## Ca₂Ag₂Sn₃ (Cmcm)
DFT (r2SCAN) results
free-carrier plasma energy without interband screening: 3.72 eV
minimum Drude plasma frequency over polarization directions: 2.74 eV
energy of the lowest plasmon mode: 11.65 eV
solar absorptance αs (opaque): 49 %
visible light transmittance of a 10 nm film: 22 %
width of the hyperbolic frequency range: 0.00 eV

## MnCoIrAl (F-43m)
DFT (r2SCAN) results
magnetic moment: 0.00 μ_B/atom